Q: What does LAK on r²SCAN geometries give for a Zn atom (bonded to 5 O; 3.49 Å from the defect) at an O vacancy (charge +2; the missing O was bonded to 2 Ga and 1 Zn; nearest metals Ga at 2.3 Å, Zn at 2.7 Å, Ga at 3.2 Å, Ga at 3.4 Å and Zn at 3.5 Å) in In-Ga-Zn oxide (amorphous, 1:3:2 metal atomic ratio) (remark: such values missed their lab check; a learned potential made the glass)?
A: The C_Q (e²qQ/h) of ⁶⁷Zn is 9.1 MHz.

Q: What does hybrid DFT (HSE06) give for LaPt₂Si₂ (P4/nmm) (r2SCAN structure)?
A: The G/A (ballistic) across (001) is 0.291 ×10¹⁵ S/m², the G/A (ballistic) across (100) is 0.674 ×10¹⁵ S/m², the G/A (ballistic) across (110) is 0.661 ×10¹⁵ S/m², the G/A (ballistic) across (101) is 0.630 ×10¹⁵ S/m² and the G/A (ballistic) across (111) is 0.637 ×10¹⁵ S/m².

Task: estimate the rev-vdW-DF2 result for the band of the bend of PH bonded to Ga, In and P (the higher in wavenumber of 2 such; one mode per cell) at the reacting site before the step PH3(g) + H* → PH2* + H2(g) (at a surface P atom; with one H on each dimer) on H-covered In0.5Ga0.5P(001)-2×2 (1.3 nm² cell).
Answer: harmonic frequency 719 1/cm

Q: What does rev-vdW-DF2 give for Ru(CO) adsorbed on Ru(0001)?
A: The Bader charge on the adsorbate (net) is -0.25 e, the adsorption-induced work function change at a coverage of one adsorbate per 1.02 nm² is -0.06 eV and the harmonic ν_max of the adsorbate is 1765 1/cm.

Q: What does RPBE//r²SCAN+rVV10 give for the etch step *PtF4 + *F → PtF5(g) (the Pt is an adatom, and takes F from the terrace) on Pt(111) + 8.4 F nm⁻² (terrace) (1.07 nm² cell) (remark: not checked against measurements; its electronic state is in doubt; the open-shell product is less sure)?
A: The ΔE_r for forming the separated products is 0.72 eV and the energy to desorb the gaseous product is 0.80 eV.

Task: estimate the r²SCAN + Boltzmann transport result for flat, uncovered (100) face of RhAl in the CsCl structure, ending in a layer of Al atoms (primitive surface cell) (remark: this method missed its lab check on pure metals).
Answer: degree of diffuse electron scattering, 1 - p (0 when purely specular) 0.038, thickness-normalized surface resistivity contribution, Δρ·t per surface, thick film 1.58 μΩ cm nm, unrelaxed 1 − p, with p the Fuchs specularity parameter (0 for specular reflection) 0.039 and thickness-normalised excess resistivity Δρ·d for one surface of a thick film, 100% diffuse scattering 41.83 μΩ cm nm

Q: What does LAK ΔSCF on r²SCAN geometries give for a Zn atom (with a share of the trapped electrons; neighbours O at 2.00, 2.02 and 2.14 Å; nearest metal Ga at 2.45 Å; 2.73 Å from the defect) at interstitial H (charge -1; as a hydroxyl; nearest metals Ga at 2.5 Å, Ga at 2.6 Å, Ga at 2.6 Å, Ga at 2.6 Å and In at 2.6 Å) in In-Ga-Zn oxide (amorphous, 1:2:1 metal atomic ratio) (remark: not checked against measurements; a learned potential made the glass; metals trap two of the electrons, and in HSE06 such forms are almost never as stable as charge +1; without the cell's charged background, about 0.2 eV higher per unit of positive charge)?
A: The Zn 2p core-level shift (CLS) from the mean Zn binding energy in the pristine film is -0.34 eV.

Task: estimate the HSE06 (relaxed in HSE06) result for amorphous gallium zinc oxide (1:5 Ga:Zn) with one O replaced by N (at an O site originally bonded to Ga at 1.82 Å, Zn at 1.96 Å, Zn at 2.02 Å, Zn at 2.38 Å) (remark: a learned potential made the glass; not checked against measurements, and a related check on crystals missed; one site in one model).
Answer: (+1/0) thermodynamic transition level below the conduction band edge 1.32 eV, (0/-1) thermodynamic transition level below the conduction band edge 1.05 eV, (+1/-1) thermodynamic transition level above the valence band edge 1.33 eV, (+1/0) thermodynamic transition level above the valence band edge 1.20 eV and (0/-1) thermodynamic transition level above the valence band edge 1.47 eV

Task: estimate the DFT (r2SCAN) result for an O atom (bonded to 2 In and 1 Ga; 3.29 Å from the defect) at interstitial H (charge +1; as a hydroxyl; nearest metals In at 2.6 Å, Ga at 2.8 Å, In at 2.8 Å, Ga at 3.0 Å and Ga at 3.0 Å) in amorphous In-Ga-O with In:Ga = 1:1 (remark: not checked against measurements; a learned potential made the glass; without the cell's charged background, about 0.2 eV higher per unit of positive charge; with the core hole its sign may differ).
Answer: initial-state O 1s core-level shift (CLS) from the mean O binding energy in the defect-free film -0.01 eV and O 1s BE shift (initial state only, same atom, defective minus pristine) 0.02 eV

Q: What does r²SCAN+rVV10 give for the etch step (*Si)(*SiH)SiCl2 + Cl2(g) → (*SiH)SiCl3 + *SiCl (Cl2 breaking the Si-Si back bond; once the site has reacted with 1 HCl) on (110)-oriented silicon in which every top surface atom carries one H atom (1.25 nm² cell) (remark: this method missed its lab check on barriers; a lower path may exist)?
A: The reaction barrier measured from the adsorbed initial state is 1.25 eV, the energy of the transition state with respect to the infinitely separated reactants is 1.01 eV, the reverse barrier height is 5.36 eV and the overall E_a (max. rise from any state to a later state) is 1.25 eV.

Q: What does PBEsol ΔSCF on r²SCAN+rVV10 geometries give for an I atom (bonded to Hf, and to Al of the surface; one of 3 alike) of intact adsorbed HfI4 on clean (0001) face of Al₂O₃ in the alpha phase (coverage 0.73 per nm²) (remark: not checked against measurements; at best metastable, as a reacted form is lower)?
A: The I 3d5/2 binding energy minus that of I bonded to Hf in gaseous HfI₄ is -1.37 eV.

Q: What does HSE06//r²SCAN+rVV10 give for the reaction OH(surface) + HCl(g) → Cl(surface) + H2O(g) on α-cristobalite SiO₂(101) with a single-silanol density of 4.9 nm⁻², after 3.7 nm⁻² of OH were swapped for Cl (1.63 nm² cell) (remark: not checked against measurements)?
A: The integral reaction energy at this coverage, averaged from zero coverage is 0.19 eV and the average reaction energy from 2.5 per nm² to this coverage is 0.20 eV.

Q: What does DFT (PBEsol) give for one Ta adatom on O/TiN(111) (θ_O = 1 ML, O on the sites of the next N layer) (unreacted with the surface) (remark: the same calculation in r2SCAN+rVV10 missed its lab check; an idealized termination)?
A: The adatom adsorption energy vs. free atom, sign chosen so that positive means bound is 6.78 eV.

Task: estimate the LAK + Boltzmann transport result for L10 TiAl(111) with one adsorbed N atom per cell (111 Å² surface cell) (remark: the same calculation in r2SCAN missed its lab check on pure metals).
Answer: degree of diffuse electron scattering, 1 - p (0 when purely specular) 0.877, Δρ·d per surface, thick-film limit, averaged over current directions 15.98 μΩ cm nm, surface-scattering contribution to the resistivity–thickness product per surface, thick-film limit, current along [1-10] 12.53 μΩ cm nm, surface-scattering contribution to the resistivity–thickness product per surface, thick-film limit, current along [11-2] 19.42 μΩ cm nm, diffuse surface scattering cross section per defect 7.7 Å² and ρt (defective) − ρt (clean), scaled to an areal defect density of 1 nm⁻² 1.40 μΩ cm nm

Task: estimate the PBE0-D3(BJ) result for the gas-phase reaction La(SiH3)3 → La(SiH3)2 + SiH3 (remark: not checked against measurements).
Answer: enthalpy of bond dissociation at 298 K 219.9 kJ mol⁻¹ and reaction entropy change at 298 K, 1 bar 130 J/(mol K)

Task: estimate the transition-state theory on optB86b-vdW on rev-vdW-DF2 geometries result for one He atom on free-standing pristine monolayer 1H-TaS2 (remark: not checked against measurements; rough, by a factor of ten or more; no tunnelling).
Answer: log10 of the number of permeation-barrier crossings per pore per second from feed gas at 1 bar and 25 °C -48.6 and log10 of the number of permeation-barrier crossings per pore per second from feed gas at 1 bar and 400 °C -17.8

Task: estimate the r²SCAN+rVV10//rev-vdW-DF2 result for an adlayer of chd on Al-terminated RuAl(100) (1.61 nm² cell, chd: 1,3-cyclohexadiene) (remark: not checked against measurements; a forced packing, past saturation).
Answer: coverage-averaged adsorption energy at 3.1/nm², per adsorbate, negative when stable -1.19 eV, coverage-averaged adsorption energy at 4.3/nm², per adsorbate, negative when stable -0.38 eV, coverage-averaged adsorption energy at 5.0/nm², per adsorbate, negative when stable 0.06 eV and coverage-averaged adsorption energy at 5.6/nm², per adsorbate, negative when stable 0.46 eV

Task: estimate the rev-vdW-DF2 result for Ir(111) with adsorbed SiHCl₃ (remark: this method missed its lab check; some starts fell apart, so it may be short-lived).
Answer: energy of adsorption (negative = exothermic) -0.46 eV and energy of formation from HCl(g), SiH₄(g) and H₂(g) -2.88 eV

Task: estimate the HSE06 ΔSCF on r²SCAN geometries result for a Ga atom (neighbours O at 1.81, 1.83 and 1.85 Å; H at 1.64 Å; nearest metal Ga at 2.99 Å; 1.63 Å from the defect) at an O vacancy holding one H (charge +1; as H on metal; the missing O was bonded to 2 In and 1 Ga; nearest metals Ga at 1.6 Å, In at 2.1 Å, In at 2.9 Å, In at 3.1 Å and Ga at 3.2 Å) in In-Ga-Zn oxide (amorphous, 4:2:3 metal atomic ratio) (remark: not checked against measurements; a learned potential made the glass; without the cell's charged background, about 0.2 eV higher per unit of positive charge).
Answer: Ga 2p core-level shift (CLS) from the mean Ga binding energy in the pristine film 0.19 eV

Q: What does transition-state theory on CCSD(T)//PBE0-D3(BJ) give for the gas-phase reaction SiMeCl3 + NH3 → SiMeCl2(NH2) + HCl (remark: not checked against measurements; the barrier from the reactants' complex may be much higher)?
A: The log10 k_eff (s⁻¹) per molecule at 100 Pa co-reactant pressure and 200 °C is -4.5, the log10 k_eff (s⁻¹) per molecule at 100 Pa co-reactant pressure and 300 °C is -3.3 and the log10 k_eff (s⁻¹) per molecule at 100 Pa co-reactant pressure and 400 °C is -2.4.

Q: What does r²SCAN on r²SCAN+rVV10 geometries give for the reaction Ti-O + H2O → Ti-OH + H-O of one molecule with one Ti-O bond in glassy TiSi₂O₆ (lowest found in a search over such bonds) (remark: the same calculation in r2SCAN+rVV10 missed its lab check on reaction energies; a learned potential made the glass; the search is unsure in glasses with a metal)?
A: The energy of the product minus that of the free molecule plus the empty glass is -1.42 eV.

Task: estimate the TASK result for an O vacancy near the interface of amorphous Al2O3 on amorphous InGa3Zn2O8 (0.8 Å into the amorphous InGa3Zn2O8 from interface 2) (remark: one site in one model; shallow levels aren't counted; a lower structure may be missing).
Answer: lowest-formation-energy charge state across the whole amorphous InGa₃Zn₂O₈ band gap 2 e

Task: estimate the DFT (PBEsol) result for Ba₂Cu₃P₄ (Ibam) (r2SCAN structure, axes c < a < b).
Answer: G/A (ballistic) across (111) 0.268 ×10¹⁵ S/m²

Q: What does DFT (r2SCAN) give for Mg-doped tetragonal (P42/nmc) HfO₂ with Mg on 6.25% of cation sites and compensating vacancies on 3.12% of O sites (clamped to the polar phase's (001) plane at 0% biaxial strain, in its own lowest orientation, one quasi-random Hf30Mg2O62 cell) (remark: not checked against measurements; the tetragonal cell is distorted, and is tetragonal only on average)?
A: The calculated electronic band gap (counting any defect levels) is 4.83 eV.